Simulation summary

HfO₈Pb₃ (space group P2); DFT-r2SCAN; shear modulus 55 GPa; modulus of elasticity in tension 145 GPa
BCsNiPd₁₄S₂ (space group P1); DFT-r2SCAN; shear modulus 26 GPa; modulus of elasticity in tension 70 GPa
K3Ni5ZnAs6 (space group Imm2); r2SCAN+rVV10; shear modulus 23 GPa; modulus of elasticity in tension 58 GPa
I₆PbZr (space group P3̄1c); r2SCAN+rVV10; shear modulus 7 GPa; modulus of elasticity in tension 17 GPa
Ca8PbCu7F32 (space group Cmmm); DFT-PBEsol; shear modulus 31 GPa; modulus of elasticity in tension 82 GPa
Ag16Cd7Mn2Sn7Te24S6I2 (space group Cm); r2SCAN+rVV10; shear modulus 12 GPa; modulus of elasticity in tension 32 GPa
CsIrGa4Sb2 (space group P4/mmm); DFT-r2SCAN; shear modulus 18 GPa; modulus of elasticity in tension 47 GPa
BaB₅C₂N₂H₃ (space group Pc); DFT-r2SCAN; shear modulus 64 GPa; modulus of elasticity in tension 158 GPa
Ga₁₁Hf₄Zn (space group P4mm); DFT-r2SCAN; shear modulus 75 GPa; modulus of elasticity in tension 184 GPa
B₂GeO₆Sr (space group R3̄); r2SCAN+rVV10; shear modulus 64 GPa; modulus of elasticity in tension 166 GPa
Ca5Al6V4O24 (space group I4122); DFT-r2SCAN; shear modulus 77 GPa; modulus of elasticity in tension 193 GPa
GaNi₂₀V₆Zn (space group P2₁/m); DFT-r2SCAN; shear modulus 96 GPa; modulus of elasticity in tension 252 GPa
Hf3AlB4 (space group P-6m2); DFT-r2SCAN; shear modulus 159 GPa; modulus of elasticity in tension 373 GPa
AlCZr₂ MAX phase; DFT-r2SCAN; shear modulus 98 GPa; modulus of elasticity in tension 236 GPa
Ga₄O₉Sc₂ (space group C2/m); DFT-r2SCAN; shear modulus 72 GPa; modulus of elasticity in tension 190 GPa
AlKSe₂ (space group I4/mcm); DFT-r2SCAN; shear modulus 18 GPa; modulus of elasticity in tension 45 GPa